First-principles data

We ran r²SCAN on a (1 1 0)-oriented surface of Ag8Al4La (I4/mmm, tetragonal) (terminated by 2 Al, with 2 Ag beneath and, on the other side, terminated by 2 Ag, with 2 Ag and LaAl2 beneath) and found that its mean E_surf is 1.17 J m-2 and its mean direction-averaged surface stress (tensile positive) is 1.0 N/m.
We ran r²SCAN on a (1 1 0)-oriented surface of CuS4Zr2 (Fd-3m, cubic) (terminated by ZrS1.5 (out of ZrS2), with CuZrS2 beneath and, on the other side, terminated by 0.5 S (out of ZrS2), with CuZrS2 beneath) and found that its mean E_surf is 0.99 J m-2 and its mean direction-averaged surface stress (tensile positive) is -0.2 N/m.
When a (0001)-oriented surface of B2CCe (R-3m, rhombohedral) (Ce-terminated, with Ce and B6C3 beneath and, on the other side, Ce-terminated, with B6C3 beneath) is calculated with r²SCAN, the mean E_surf is 1.68 J m-2 and the mean direction-averaged surface stress (tensile positive) is 0.8 N/m.
We ran r²SCAN on a (0 0 1)-oriented surface of OSc4 (Cmce, orthorhombic) (O-terminated, with Sc beneath and, on the other side, Sc-terminated, with 2 Sc beneath) and found that its mean E_surf is 1.35 J m-2 and its mean direction-averaged surface stress (tensile positive) is 0.3 N/m.